Within rSCAN, PbNi3SnS2 [R-3m] is found to have a density of states within about 0.2 eV of the Fermi level of 0.499 states/eV per atom.